First-principles data

At the r2SCAN meta-GGA level, Ga$_{27}$As$_{26}$N [F$\bar{4}$3m, No. 216] shows a mean electron mass of 0.06 electron masses.
At the r2SCAN meta-GGA level, CaPdCuP$_2$ [I$\bar{4}$m2, No. 119] (remark: metallic, and in good metals electrons carry most of the heat) shows an electronic thermal conductivity by Wiedemann Franz at 300 K of 44 W/(m K), a bulk over shear modulus of 2.06, a longitudinal sound speed of 5.71 km/s, a transverse sound speed of 3.10 km/s, a mean sound speed of 3.46 km/s, a Debye temperature of 409 K and a minimum lattice thermal conductivity of 1.0 W/(m K).
At the r2SCAN meta-GGA level, SrCaOTe [P4/nmm, No. 129] shows an elastic constant (C11) of 87.5 GPa, an elastic constant (C12) of 80.2 GPa, an elastic constant (C13) of 13.6 GPa, an elastic constant (C33) of 88.1 GPa, an elastic constant (C44) of 17.9 GPa and an elastic constant (C66) of 71.4 GPa.
At the r²SCAN+U level, MgMnSi2O6 [Pbca] shows a mean electron mass of 0.47 electron masses.